DFT results

## Hf replacing In near the interface of an amorphous HfO2 layer on amorphous In3GaZn2O8, at a depth of 3.1 Å in amorphous In3GaZn2O8 from interface 1, 5-fold coordinated by O
DFT (r2SCAN) results
remark: one site in one model; shallow levels aren't counted
stable charge across the gap of amorphous In3GaZn2O8: 1 e